1. monoclinic nickel chromium selenide NiCr2Se4 in C2/m: r2SCAN+rVV10 ρ 6.15 g/cm3, decomposition energy (negative if stable) -3 meV/atom, E_coh per atom 4.01 eV per atom